Calculated properties

Compound; Case; Theory; Remark; Result
amorphous InGaZnO4 with 6.9 OH per 100 Å² of surface; methoxo(methyl)bis(methylcyclopentadienyl)hafnium adsorbed, 1.16 nm² cell; r²SCAN+rVV10; "one patch of a glass that a learned potential made; the slab has a lower form"; "closest approach of the molecule's Hf to any surface O atom 2.20 Å; closest approach of the molecule's O to any surface Ga atom 1.95 Å; maximum adsorption-induced Hf–O bond stretching in the molecule 13 %; net Bader charge of the adsorbed molecule 0.07 e"
aminated (001) facet of monoclinic HfO2 with bridge sites occupied by NH2 at 3.8 groups/nm² and OH at 3.8 groups/nm²; tetrakis(dimethylamido)hafnium adsorbed, 1.06 nm² cell; r²SCAN+rVV10; "crowded by its periodic images; the slab has a lower form"; "closest approach of the molecule's Hf to any surface O atom 2.12 Å; closest approach of the molecule's N to any surface Hf atom 2.39 Å; closest approach of the molecule's Hf to any surface N atom 2.75 Å; maximum adsorption-induced Hf–N bond stretching in the molecule 18 %; net Bader charge of the adsorbed molecule 0.00 e"
O-precovered Ru(0001) (θ = 0.25 ML, hcp hollows, 2×2 structure); (cyclopentadienyl)tris(dimethylamido)hafnium adsorbed, 1.01 nm² cell; r²SCAN+rVV10; "crowded by its periodic images; the adsorbed molecule has a nearly broken bond"; "closest approach of the molecule's Hf to any surface O atom 2.15 Å; closest approach of the molecule's Hf to any surface Ru atom 2.88 Å; closest approach of the molecule's N to any surface Ru atom 2.24 Å; maximum adsorption-induced Hf–N bond stretching in the molecule 22 %; net Bader charge of the adsorbed molecule 0.31 e"
amorphous MoO3 with 4.1 × 10¹⁴ OH/cm² (model of Mo native oxide); "HfCl4 adsorbed on a full inhibitor layer of bis(dimethylamino)dimethylsilane (bound by SiMe2(NMe2)2 + H* → SiC4H12N* + C2H7N; 2.0 per nm²), less one molecule per cell,, 1.46 nm² cell"; r²SCAN+rVV10; one patch of a glass that a learned potential made; "closest approach of the molecule's Hf to any surface O atom 2.20 Å; height of the precursor Hf atom above the topmost heavy atom of the undisturbed layer -0.7 Å; net Bader charge of the adsorbed molecule -0.04 e"
Si0.5Ge0.5(100) with OH on each dimer's Si and H on its Ge, on alternate sides of the row; HfCl4 adsorbed, 1.22 nm² cell; r²SCAN+rVV10; one random arrangement of the alloy; "closest approach of the molecule's Hf to any surface O atom 2.26 Å; closest approach of the molecule's Cl to any surface H atom 2.32 Å"